SrEuGa8 (C2/m) / DFT-PBEsol / cell volume per atom: 20.1 Å3/atom